Simulation summary

Within RPBE//r2SCAN+rVV10, the reaction Sn-O-H* + AlMe3 → Sn-O-AlMe2* + CH4 (next cycle's ligand exchange; following O-H* + SnCl4 → O-SnCl3* + HCl and then O-SnCl3* + H2O → O-SnCl2(OH)* + HCl and then O-SnCl2(OH)* + H2O → O-SnCl(OH)2* + HCl and then O-SnCl(OH)2* + H2O → O-Sn(OH)3* + HCl; the grafted Sn is bonded to one O and one OH of the surface) on α-cristobalite SiO$_2$(101) surface with 4.9 single silanol groups/nm² (1.63 nm² cell) (remark: not checked against measurements; the starting surface has a lower form) is found to have a reactant E$_{ad}$ (negative for exothermic adsorption) of -0.25 eV, a reaction energy after byproduct desorption, relative to the separated reactants of -1.88 eV, an overall reaction energy at the most favourable site found (isolated reactants → isolated products) of -1.98 eV, a reaction energy from isolated reactants to adsorbed products (before desorption) of -1.68 eV and a volatile by-product desorption energy of -0.20 eV.

Within r2SCAN on HSE06 geometries, a substitutional S impurity at the N site next to a substitutional Ti impurity at the Al site (S$_\text{N}$–Ti$_\text{Al}$) in 2H-AlN (charge +1, spin 1/2, about Cs symmetry, nucleus: N with 3 Al at 1.88 to 1.91 Å and 1 Ti at 1.91 Å, 1.91 Å from the atom with the most spin) (remark: in a test radical the isotropic part was over 25% off the all-electron value) is found to have an isotropic hyperfine parameter A$_{iso}$ of ¹⁴N of -3.40 MHz and a ¹⁴N dipolar HFCC A$_{dip}$ (A∥ = A$_{iso}$ + 2A_dip) of 0.15 MHz.